Formula, Space group, Case, Method, Remark, Result
intermetallic Ca8Zn6CdIn, Cmmm, -, vdW-DF2, doubtful: it includes the strain energy of another functional's geometry, ΔHf -0.41 eV/atom
WAs (tungsten arsenide), Cmcm, (001) plane strained biaxially by -3%, r²SCAN, -, average volume per atom 15.5 Å3/atom